wurtzite-stannite Cu$_{2}$CdSiS$_{4}$, Ta at the Cd position (Ta$_{\mathrm{Cd}}$), on 1 of 4 sublattice sites by r2SCAN meta-GGA -> net spin magnetic moment per cell 1 μ_B, largest local magnetic moment (spin contribution) 0.556 μ_B
LiLa2FeO6 (R-3), Mg substituting for Fe, 1 in 4 by r2SCAN+rVV10 (remark: not the ground state) -> net spin magnetic moment per cell 6 μ_B, largest local magnetic moment (spin contribution) 2.470 μ_B
beta-dialuminium titanium pentaoxide (Cmcm, no. 63), Fe at the Al position (Fe$_{\mathrm{Al}}$), on 1 of 12 sublattice sites by r2SCAN meta-GGA -> net spin magnetic moment per cell 5 μ_B, largest local magnetic moment (spin contribution) 3.959 μ_B
hexagonal KLiS (P6$_{3}$/mmc, no. 194), Cl at the S position (Cl$_{\mathrm{S}}$), on 1 of 8 sublattice sites by DD-PBE0 (remark: doubtful) -> net spin magnetic moment per cell 0.500 μ_B, largest local magnetic moment (spin contribution) 0.006 μ_B
rhombohedral Mg$_{2}$BeCdS$_{4}$ (R3m, no. 160), Ag at the Cd position (Ag$_{\mathrm{Cd}}$) (site 1 of 2), on 1 of 6 sublattice sites by r2SCAN+rVV10 (remark: doubtful: the moment doesn't fit the electron count, so bands are partly filled on this k-mesh) -> net spin magnetic moment per cell 0.534 μ_B, largest local magnetic moment (spin contribution) 0.103 μ_B
tetragonal LuSi$_{2}$NbO$_{8}$ (I$\bar{4}$, no. 82), Sb at the Si position (Sb$_{\mathrm{Si}}$) (site 2 of 2), on 1 of 8 sublattice sites by DFT-LDA (remark: doubtful) -> net spin magnetic moment per cell 0.000 μ_B, largest local magnetic moment (spin contribution) 0.000 μ_B
Ca3AsP2 (P-62m), neutral Ca-on-As antisite, 36-atom cell by optPBE-vdW (remark: doubtful) -> net spin magnetic moment per cell 0.001 μ_B, largest local magnetic moment (spin contribution) 0.000 μ_B
Rb5H3Cl2 (C2/m), neutral Rb vacancy (12-fold site), 30-atom cell by SCAN+rVV10 -> net spin magnetic moment per cell 1 μ_B, largest local magnetic moment (spin contribution) 0.087 μ_B
zinc-blende BN, B-site Cu, 1/27 substitution by mTASK -> net spin magnetic moment per cell 2 μ_B, largest local magnetic moment (spin contribution) 0.724 μ_B
tetragonal AgCu$_{2}$BiF$_{8}$ (I422, no. 97), Fe at the Cu position (Fe$_{\mathrm{Cu}}$), on 1 of 4 sublattice sites by DFT (PBEsol) (remark: doubtful: the cell isn't fully relaxed) -> net spin magnetic moment per cell 7 μ_B, largest local magnetic moment (spin contribution) 3.701 μ_B
rhombohedral Sn$_{2}$Ge$_{3}$SiN$_{8}$ (R3m, no. 160), neutral Ge monovacancy (V$_{\mathrm{Ge}}$), 28 atoms per supercell by TASK -> net spin magnetic moment per cell 4 μ_B, largest local magnetic moment (spin contribution) 0.624 μ_B
chalcopyrite CuBSe2 (I-42d), Fe substituting for B, 1 in 10 by DFT-LDA (remark: doubtful: the moment doesn't fit the electron count, so bands are partly filled on this k-mesh) -> net spin magnetic moment per cell 4.474 μ_B, largest local magnetic moment (spin contribution) 3.215 μ_B
trirutile-type nickel tantalate, Cd at the Ni position (Cd$_{\mathrm{Ni}}$), on 1 of 4 sublattice sites by r2SCAN meta-GGA -> net spin magnetic moment per cell 6 μ_B, largest local magnetic moment (spin contribution) 1.697 μ_B
monoclinic YInAl$_{6}$N$_{8}$ (Pm, no. 6), neutral Al monovacancy (V$_{\mathrm{Al}}$) (site 2 of 6), 32 atoms per supercell by SCAN -> net spin magnetic moment per cell 3 μ_B, largest local magnetic moment (spin contribution) 0.539 μ_B
TaMoReSe$_{6}$, Br at the Se position (Br$_{\mathrm{Se}}$) (next to 1 Mo and 2 Re) in a sheet, on 1 of 18 sublattice sites by r2SCAN+D3(BJ) -> net spin magnetic moment per cell 1 μ_B, largest local magnetic moment (spin contribution) 0.385 μ_B
orthorhombic perovskite zinc metagermanate, Ag at the Zn position (Ag$_{\mathrm{Zn}}$), on 1 of 8 sublattice sites by r2SCAN+rVV10 -> net spin magnetic moment per cell 1 μ_B, largest local magnetic moment (spin contribution) 0.455 μ_B